Calculated properties

In2Ga2N3As (space group Pmm2)
functional: LAK
N(E) within ~0.2 eV of E$_{F}$: 0.085 states/eV per atom

MgCaSe2 (space group R3m)
functional: HSE06 hybrid DFT
calculated direct band gap: 3.522 eV